Simulation summary

compound	space group	case	functional	nearest-neighbor Cl–Ga distance [angstrom]	bond-stretching force constant k between Cl and its nearest Ga neighbor [eV/Å²]	Cl–Ga distance (2nd to 3rd nearest Ga atoms) [angstrom]	radial force constant k_r between Cl and each of the 2nd to 3rd closest neighbouring Ga atoms [eV/Å²]
β-gallium oxide	C2/m	Cl_O, threefold-coordinated O site with two octahedral Ga neighbors, +1 charge state	DFT-r2SCAN	2.28	5.3	2.39	3.0